Calculated properties

When a Zn atom (neighbours O at 1.93, 1.98, 2.02 and 2.11 Å; nearest metal Ga at 2.75 Å; 2.3 Å from the defect) at interstitial H (charge +1; as a hydroxyl; nearest metals Zn at 2.3 Å, Zn at 2.6 Å, In at 2.7 Å, Ga at 2.7 Å and Zn at 2.7 Å) in a-InGaZnO₄ (cooling rate 270 K/ps) is calculated with LAK ΔSCF on r2SCAN geometries (remark: not checked against measurements; a learned potential made the glass; without the cell's charged background, about 0.2 eV higher per unit of positive charge), the Zn 2p core-level binding energy shift relative to the Zn average in the defect-free film is 0.49 eV.
We ran PBEsol ΔSCF on HSE06 geometries on a Zn atom (bonded to 4 O at 1.95 to 2.06 Å; 2.6 Å from the defect's centre; 1.8 Å into the amorphous InGaZn4O7 from the interface) at an O vacancy (charge +2; 0.6 Å into the amorphous InGaZn4O7 from the interface) in a stack of non-crystalline HfO₂ layer over a non-crystalline InGaZn₄O₇ underlayer (remark: atoms' shifts narrowly missed their lab check; one small model of the interface; includes a wider rearrangement of the stack) and found that its Zn 2p CLS vs. the same atom with the defect absent is 0.25 eV, its Zn 2p core-level shift in the initial-state approximation, with respect to the same atom in the absence of the defect is 0.16 eV and its ΔEB^final(Zn 2p), screening term only, vs. the same atom without the defect is 0.09 eV.